Compound & Symmetry & Method & Imaginary part of the interband dielectric function at 0.5 eV & Imaginary part of the interband dielectric function at 0.75 eV & Imaginary part of the interband dielectric function at 1 eV & Imaginary part of the interband dielectric function at 1.25 eV & Imaginary part of the interband dielectric function at 1.5 eV & Imaginary part of the interband dielectric function at 2 eV \\
\hline
Ni$_{2}$AuGa$_{2}$ & P4/mbm, tetragonal & r2SCAN meta-GGA & 33 & 28 & 19 & 15 & 16 & 23 \\
Sc$_{5}$IrPt$_{4}$ & P4/mmm, tetragonal & r2SCAN meta-GGA & 54 & 18 & 18 & 11 & 8.6 & 7.1 \\